## wurtzite AlN in P63mc, Ge on Al's site next to Li on Al's site, charge +1, spin 1, about C1 symmetry
HSE06 results
remark: the ground state is unsure
sum of Al atomic spin populations: 0.00 electrons
sum of Ge atomic spin populations: 0.00 electrons
sum of Li atomic spin populations: 0.07 electrons
sum of N atomic spin populations: 1.93 electrons

## α-aluminium oxide in R-3c, #167, Y atom occupying an Al lattice site complexed with interstitial O, q = +1, S = 1/2, approximately C1 symmetry
r²SCAN on HSE06 geometries results
sum of Al atomic spin populations: 0.00 electrons
sum of O atomic spin populations: 1.00 electrons
sum of Y atomic spin populations: -0.01 electrons

## alpha-quartz germanium oxide in P3121, #152, Al atom occupying a Ge lattice site complexed with an Y atom occupying a Ge lattice site, q = -1, S = 1/2, approximately C1 symmetry
DD-PBE0 on HSE06 geometries results
sum of Al atomic spin populations: -0.01 electrons
sum of Ge atomic spin populations: 0.00 electrons
sum of O atomic spin populations: 1.01 electrons
sum of Y atomic spin populations: 0.00 electrons